{"formula": "intermetallic MnIrCoAl", "sg": "F-43m, no. 216", "case": "neutral Va_{Ir} center, 32-atom simulation cell, with respect to the elemental phases", "xc": "TM", "remark": "doubtful: it includes the strain energy of another functional's geometry", "energy of formation [eV]": 2.56}
{"formula": "Pd3CuSe6 (palladium copper selenide)", "sg": "R3, no. 146", "xc": "optB86b-vdW", "DOS within ~0.4 eV of EF [states/eV per atom]": 0.450}
{"formula": "BaSrCrO4 (barium strontium chromium oxide)", "sg": "P21/m, no. 11", "case": "(010) slab, 8.7 Å thick layer", "xc": "HISS", "net magnetic moment μ [Bohr magnetons per atom]": 0.29}
{"formula": "TiMo3S4Se4", "sg": "P3m1, no. 156", "case": "neutral Va_{S} center (site 1 of 4), 36-atom simulation cell, with respect to the elemental phases", "xc": "HSE06+D3(BJ)", "remark": "doubtful: it includes the strain energy of another functional's geometry", "energy of formation [eV]": 4.09}
{"formula": "Ge3Si(010) surface", "sg": "Pmc21, no. 26", "case": "film thickness: 20.6 Å, termination: H", "xc": "HSE12", "ionization potential (IP) [eV]": 4.64}
{"formula": "SrAuP (strontium gold phosphide)", "sg": "Cmc21, no. 36", "case": "(010) slab, 11.5 Å thick layer", "xc": "MS1", "CBM depth below vacuum [eV]": 3.69}
{"formula": "Zr2PdSi2 (zirconium palladium silicide)", "sg": "Immm, no. 71", "case": "(100) slab, 3.8 Å thick layer", "xc": "r2SCAN+SOC", "remark": "doubtful: it includes the strain energy of another functional's geometry", "surface energy [J/m^2]": 2.19}
{"formula": "Ca4FePtO8 (calcium iron platinum oxide)", "sg": "Cmmm, no. 65", "xc": "GGA-PBEsol", "DOS within ~0.4 eV of EF [states/eV per atom]": 0.282, "spin polarization near the Fermi level [%]": -43.77, "largest local magnetic moment (spin contribution) [μB]": 2.896}
{"formula": "BaRuIrGe2 (barium ruthenium iridium germanide)", "sg": "I-4m2, no. 119", "case": "(100) slab, 8.5 Å thick layer", "xc": "HISS", "remark": "doubtful: it includes the strain energy of another functional's geometry", "surface energy [J/m^2]": 1.48}
{"formula": "TiTaIn2", "sg": "P4/mmm", "xc": "r²SCAN", "ΔHf [eV per atom]": -0.06}
{"formula": "HfPd3Al2", "sg": "P-3m1", "case": "(10-10) surface, 3.8 Å film", "xc": "GGA-PBEsol", "E_vac − EF [eV]": 3.72}
{"formula": "alpha-Mg2C3", "case": "Ni_{Mg} center, dopant: Ni, 12.5%", "xc": "GW (G₀W₀@r2SCAN)", "remark": "doubtful", "calculated largest gap near EF [eV]": 1.457}